DFT results

monoclinic copper(II) fluoride [#14] by r2SCAN → second-order elastic constant C$_{44}$ 77.1 GPa, second-order elastic constant C$_{55}$ 32.2 GPa, second-order elastic constant C$_{66}$ 32.3 GPa, second-order elastic constant C$_{15}$ -14.2 GPa, second-order elastic constant C$_{25}$ -4.0 GPa, second-order elastic constant C$_{35}$ -27.0 GPa
Dy$_{2}$CeTl$_{3}$S$_{6}$ [#12] by r²SCAN+rVV10 → ΔH$_{f}$ -1.7 eV/atom
rhombohedral tricalcium silicate [#160] by r²SCAN shifted to the HSE06 gap → direct absorption onset at α = 1 μm⁻¹ 5.55 eV, calculated excess of the optical onset over the energy gap 0.26 eV, direct absorption onset at α = 10 μm⁻¹ 6.71 eV, direct optical absorption coefficient α at λ = 589 nm 0.00 per μm, ideal solar conversion efficiency of a 0.5 micron thick PV cell without phonon-assisted absorption 0.0 %
spinel cadmium indium selenide [#227] by r²SCAN+rVV10 → splitting of the top two valence bands 0.00 eV
ZrHfSc$_{3}$ [#12] by r2SCAN → Zr quadrupolar coupling magnitude 26.6 MHz, Zr NQR frequency ν$_{NQR}$ (highest line) 7.55 MHz
Pt$_{2}$Pd$_{3}$Ca [#191] by r2SCAN → Fermi-level DOS including spin-orbit effects 0.80 per eV per atom
Pt$_{3}$Mg$_{2}$Ge$_{2}$ [#160] by r2SCAN → calculated E$_{g}$ 0.0 eV
BaFe$_{2}$P$_{2}$O$_{8}$ [#1] by r²SCAN+U → hole effective mass along the a axis 5.1 mₑ
CuFeCm$_{2}$O$_{6}$ [#14] by r²SCAN+U → calculated E$_{g}$ 0.8 eV
AlRaH$_{5}$ [#33] by r2SCAN → volume 13 Å^3/atom
RuY$_{8}$ [#189] by r2SCAN → Y 4d contribution to N(E$_{F}$) in states per eV per Y atom 0.80, Ru 4d contribution to N(E$_{F}$) in states per eV per Ru atom 0.35
SrMg2PtGa [I4mm] by r2SCAN → electric field gradient (EFG) V$_{zz}$ at strontium nuclei 5.55 ×10²¹ V/m², EFG asymmetry parameter η at the Sr site 0.00, Sr quadrupolar coupling magnitude 40.9 MHz, Sr NQR frequency ν$_{NQR}$ (highest line) 6.82 MHz, electric field gradient (EFG) V$_{zz}$ at magnesium nuclei -1.00 ×10²¹ V/m², EFG asymmetry parameter η at the Mg site 0.53
In$_{2}$La$_{2}$Ge [#63] by r2SCAN → number of electrons in occupied 5p states per In atom 2.1, In 5p-band center vs. E$_{F}$ (occupied states) -2.44 eV, number of electrons in occupied 4s states per Ge atom 1.3, Ge 4s-band center vs. E$_{F}$ (occupied states) -8.37 eV, number of electrons in occupied 4p states per Ge atom 2.9, Ge 4p-band center vs. E$_{F}$ (occupied states) -2.19 eV
C$_{7}$H$_{9}$N$_{3}$O [#14] by r²SCAN+rVV10 → m$_{e}$*[010] 1.5 mₑ, electron effective mass along an axis tilted 29 degrees from [101] 2.5 mₑ, electron effective mass along an axis tilted 9 degrees from [10−1] 7.0 mₑ
AlLa$_{2}$Te [#63] by r²SCAN+rVV10 → ΔH$_{f}$ -1.1 eV/atom
Ir$_{3}$MnCa$_{2}$Ge$_{4}$ [#115] by r2SCAN → second-order elastic constant C$_{11}$ 148 GPa, second-order elastic constant C$_{12}$ 99.5 GPa, second-order elastic constant C$_{13}$ 112 GPa, second-order elastic constant C$_{33}$ 185 GPa, second-order elastic constant C$_{44}$ 48.0 GPa, second-order elastic constant C$_{66}$ 37.4 GPa
VPdNiSe$_{4}$ [#74] by r2SCAN → electric field gradient (EFG) V$_{zz}$ at nickel nuclei 0.99 ×10²¹ V/m², EFG asymmetry parameter η at the Ni site 0.35, Ni quadrupolar coupling magnitude 3.88 MHz, Ni NQR frequency ν$_{NQR}$ (highest line) 1.98 MHz, electric field gradient (EFG) V$_{zz}$ at vanadium nuclei -3.81 ×10²¹ V/m², EFG asymmetry parameter η at the V site 0.86
Na3LiAg4F8 [C2/m] by r2SCAN → avg. Bader vol. (Na) 7.4 Å3, avg. Bader vol. (Li) 3.3 Å3, avg. Bader vol. (Ag) 17.4 Å3, avg. Bader vol. (F) 13.6 Å3
Zr$_{8}$C$_{3}$N$_{3}$S$_{2}$ [#164] by r2SCAN → closest Zr–C contact distance 2.26 angstrom, closest Zr–N contact distance 2.28 angstrom, closest Zr–S contact distance 2.66 angstrom
Ni$_{5}$BaGe$_{2}$ [#71] by r2SCAN → spectral width of the indefinite-permittivity range 0.00 eV, average interband ε₂ between 800 and 2500 nm 38
C10H14O3 [P21] by r²SCAN+rVV10 → ΔH$_{f}$ -0.3 eV/atom
C$_{18}$H$_{42}$N$_{4}$O$_{4}$ [#2] by r²SCAN+rVV10 → B/G 2.44, longitudinal wave velocity 4.74 km/s, shear-wave speed c$_{s}$ 2.44 km/s, average sound velocity 2.73 km/s, Debye temperature T$_{D}$ 417 K, minimum lattice thermal conductivity κ$_{min}$ 1.4 W/m-K
AuPd$_{2}$Mg$_{3}$YGd$_{2}$ [#38], recoil-free γ-ray resonance absorption by gadolinium-155 by r2SCAN → δ(Gd) relative to the SmPd$_{3}$ source 0.22 mm/s, nuclear quadrupole coupling constant of gadolinium 1.49 mm/s, electric field gradient (EFG) V$_{zz}$ at gadolinium nuclei 3.40 ×10²¹ V/m², EFG asymmetry parameter η at the Gd site 0.77
Rh4IrZn [Pmmm] by r2SCAN → calculated E$_{g}$ 0.0 eV
RbEuIrH6 [F-43m], 151Eu Mössbauer spectrum by r2SCAN → isomer shift at Eu nuclei (EuF$_{3}$ standard) -13.8 mm/s, nuclear quadrupole coupling constant of europium 0.00 mm/s
Ga$_{3}$Pt$_{4}$Ba$_{2}$Si [#115] by r2SCAN → number of electrons in occupied 4p states per Ga atom 2.2, Ga 4p-band center vs. E$_{F}$ (occupied states) -3.32 eV, number of electrons in occupied 3p states per Si atom 2.9, Si 3p-band center vs. E$_{F}$ (occupied states) -3.24 eV
Sn$_{4}$Au$_{3}$MgSr$_{2}$ [#115] by r2SCAN → calculated band gap with SOC 0.00 eV
Pt$_{4}$MnCa$_{2}$Ge$_{3}$ [#115] by r2SCAN → number of electrons in occupied 3d states per Mn atom 5.5, Mn 3d-band center vs. E$_{F}$ (occupied states) -3.37 eV, number of electrons in occupied 5d states per Pt atom 9.1, Pt 5d-band center vs. E$_{F}$ (occupied states) -3.93 eV, number of electrons in occupied 4s states per Ge atom 1.5, Ge 4s-band center vs. E$_{F}$ (occupied states) -9.33 eV
HgWCl6 [C2/m] by r²SCAN+U+rVV10 → avg. Bader vol. (Hg) 22.5 Å3, avg. Bader vol. (W) 12.6 Å3, avg. Bader vol. (Cl) 28.9 Å3
C$_{15}$H$_{14}$N$_{2}$O [#4] by r²SCAN+rVV10 → average C Bader charge 0.15 e, average H Bader charge 0.11 e, average O Bader charge -1.26 e, average N Bader charge -1.31 e
SnTiSc$_{2}$C [#123] by r2SCAN → electric field gradient (EFG) V$_{zz}$ at scandium nuclei -9.79 ×10²¹ V/m², EFG asymmetry parameter η at the Sc site 0.10, Sc quadrupolar coupling magnitude 52.1 MHz, Sc NQR frequency ν$_{NQR}$ (highest line) 11.1 MHz, electric field gradient (EFG) V$_{zz}$ at titanium nuclei -13.0 ×10²¹ V/m², EFG asymmetry parameter η at the Ti site 0.00
Sr2Ca5Sn3N2 [Cmmm] by r2SCAN → shear elastic modulus 36.4 GPa, E 86.6 GPa, Poisson's ratio 0.19, D$_{calc}$ 4.11 g/cm³, bulk modulus −V(∂P/∂V) 45.9 GPa, universal anisotropy 0.23